First-principles data

Task: estimate the HSE06 result for monoclinic Cl1 H1 Hf1 O2 (No. 11).
Answer: computed min. direct gap 5.78 eV and calculated density 6.21 g/cm³

Q: What does r²SCAN give for monoclinic Ge1 Ta2 Te4 (No. 14)?
A: The formation energy from the elements is -0.4 eV atom⁻¹.

Q: What does HSE06, on r²SCAN+rVV10's cells give for tetragonal ordered Ba0.5Sr0.5S (No. 129)?
A: The ΔE_g (HSE06) at 1% in-plane tensile strain is 34 meV.

Q: What does r²SCAN give for hexagonal Gd7 Rh3 (No. 186)?
A: The net magnetization is 5.4 μB per atom.

Q: What does r²SCAN give for trigonal C2 N2 Ru1 (No. 162)?
A: The computed bandgap is 0.4 eV.

Task: estimate the r²SCAN result for tetragonal Hf1 Mn1 Rh2 (No. 123).
Answer: calculated density 11.71 g/cm³, cohesive energy per atom 5.95 eV atom⁻¹ and density of states at the Fermi energy 0.25 per eV per atom

Task: estimate the r²SCAN result for LiNi2TeO6 (R3).
Answer: calculated density 5.75 g/cm³, formation energy with respect to competing phases 11 meV/atom and cohesive energy per atom 4.34 eV atom⁻¹

Task: estimate the PBE result for cubic F6 Mo1 Na1 Rb2 (No. 225).
Answer: formation energy from the elements -2.6 eV atom⁻¹

Task: estimate the r²SCAN+rVV10 result for CoMnTe2 (Pccm).
Answer: net magnetization 0.0 μB per atom

Task: estimate the r²SCAN result for PtSnTe (P213).
Answer: formation energy from the elements -0.6 eV atom⁻¹

Q: What does r²SCAN give for rhombohedral Fe1 Ir1 Sb2 Ti2 (No. 160) (remark: the magnetic order is undecided)?
A: The net magnetization is 0.2 μB per atom.

Task: estimate the r²SCAN+U result for monoclinic Cs1 Fe2 O4 (No. 5).
Answer: formation energy from the elements -1.5 eV atom⁻¹

Q: What does r²SCAN give for Sc4Sb2O (I4/mmm)?
A: The calculated density is 5.21 g/cm³, the formation energy with respect to competing phases is 89 meV/atom, the cohesive energy per atom is 5.01 eV atom⁻¹ and the density of states at the Fermi energy is 0.53 per eV per atom.

Q: What does PBE give for tetragonal Hf2 Mn1 O6 (No. 136)?
A: The volume per atom is 12 Å3/atom.

Q: What does r²SCAN+U give for CuMn(CO3)2 (P-1)?
A: The volume per atom is 10 Å3/atom.

Q: What does r²SCAN give for hexagonal Pd5 Pt1 Sn3 (No. 193)?
A: The calculated density is 11.93 g/cm³, the formation energy with respect to competing phases is 66 meV/atom, the cohesive energy per atom is 4.46 eV atom⁻¹ and the density of states at the Fermi energy is 0.37 per eV per atom.

Q: What does G0W0 from r²SCAN, before the exciton give for Na3AlAs2 (Ibam)?
A: The computed E_g (G0W0, no excitonic correction) is 2.09 eV.

Task: estimate the PBE result for orthorhombic SbSeI (antimony selenoiodide) (No. 62).
Answer: computed min. direct gap 1.44 eV

Task: estimate the r²SCAN result for orthorhombic Cs2 Pt3 Se4 (No. 69).
Answer: formation energy from the elements -0.8 eV atom⁻¹

Q: What does r²SCAN+U give for CuV2O6 (P-1)?
A: The calculated density is 3.93 g/cm³ and the formation energy with respect to competing phases is -12 meV/atom.

Q: What does r²SCAN give for MnP-type MoAs (Pnma)?
A: The calculated density is 8.72 g/cm³, the formation energy with respect to competing phases is 44 meV/atom, the cohesive energy per atom is 4.52 eV atom⁻¹ and the density of states at the Fermi energy is 0.51 per eV per atom.

Q: What does HSE06 give for orthorhombic KMnO4 (potassium permanganate) (No. 62)?
A: The computed min. direct gap is 3.35 eV.

Q: What does r²SCAN+rVV10 give for tetragonal Ac1 Nb1 O4 (No. 88)?
A: The volume per atom is 15 Å3/atom.

Q: What does HSE06 give for TlLuF4 (I4/mcm)?
A: The computed bandgap is 4.0 eV.